Simulation summary

## tetragonal Hf2TaIr [P4/mmm]
optB88-vdW results
electronic density of states near the Fermi level (within about 0.2 eV): 0.881 states/eV per atom
mean Fermi velocity ⟨vF⟩: 3.794 10⁵ m/s

## Fr2RbBiH2F4 [I4/mmm]
DFT (r2SCAN) results
remark: without LO-TO splitting
highest phonon wavenumber at q = 0 (without LO–TO splitting): 1278 cm-1

## rhombohedral Cd4PbSTe4 [R3m]
hybrid DFT (HSE06) results
average electron effective mass: 0.24 mₑ

## VSe2 [P63/mmc], on the lattice of VS2
rVV10 results
electronic density of states near the Fermi level (within about 0.2 eV): 0.485 states/eV per atom
near-EF spin polarization: -23.88 %
maximum atom-resolved spin moment: 0.708 μ_B